PBEsol run on indium gallium aluminum nitride In4GaAlN6 (space group Cm, no. 8), under uniaxial strain of -2.4% in the [100] direction finished: directionally averaged hole effective mass (harmonic mean) = 0.222 mₑ, strain-induced change in total energy = 4.931 meV per atom, applied uniaxial stress (σ > 0 for tension) = -4.519 GPa
PBEsol run on Ca2LaCP (space group P4mm, no. 99), (001) in-plane biaxial strain of -1.5% finished: mean atomic volume = 24.3 Å^3/atom
PBE run on tungsten telluride, nanosheet, -0.5% in-plane biaxial strain finished: strain-induced change in total energy = 0.541 meV per atom, avg. in-plane σ2D (tension > 0) = -0.456 N/m
PET-MAD-S 1.6 (machine-learned potential) run on α-germanium(IV) nitride, at 8 GPa finished: lowest optical-branch frequency at the BZ center (negative for an imaginary mode) = 113.0 1/cm
PBEsol run on WNCl, sheet finished: computed Eg = 0.00 eV
BLYP run on ordered Sc0.5Ga0.5N (space group P3m1, no. 156), (11-20) in-plane biaxial strain of -1% finished: strain-induced change in total energy = 1.996 meV per atom, mean biaxial stress (tension positive) = -2.309 GPa
PBE run on W3Re (space group Pm-3n), -3% biaxial strain in the (001) plane finished: mean density of states in a window of roughly ±0.2 eV centred on EF = 0.762 states/eV per atom
PBEsol run on intermetallic Mo3Re7 (space group P3m1, no. 156), at 5 GPa finished: lattice parameter a = 2.740 Å, cell length c = 22.55 Å, ρ_calc = 18.02 g/cm^3, nearest-neighbor distance averaged over all atoms = 2.708 Å, shortest Mo–neighbor distance in the first coordination shell = 2.740 Å, maximum distance from Mo to its first-shell neighbors = 2.873 Å
PBEsol run on LiSb2 (space group Cmcm), +0.75% biaxial strain in the (100) plane finished: mean density of states in a window of roughly ±0.2 eV centred on EF = 0.344 states/eV per atom
LDA run on boron phosphide (space group P-6m2, no. 187), +2% (0001) biaxial strain, out-of-plane dimension fixed finished: electron effective mass = 0.31 mₑ; vs measured: unstrained BP (zincblende, F-43m): electron mass = 0.67 m_e (300 K)
GW (G0W0@PBE) run on ordered Ge0.75Si0.25O2 (space group C2/m, no. 12), under uniaxial strain of -1.6% in the [100] direction finished: computed smallest direct gap = 4.656 eV
PBE+D3(BJ) run on PbGeAs2 (space group R3m, no. 160), in the PbSnAs2 lattice finished: nearest-neighbor distance averaged over all atoms = 2.569 Å, mean bond length between the Ge site and its 4 nearest neighbours = 2.572 Å